DFT results

[r2SCAN] Na2PtH4 in I4/mmm: hole effective mass (harmonic mean over directions) = 2.414 mₑ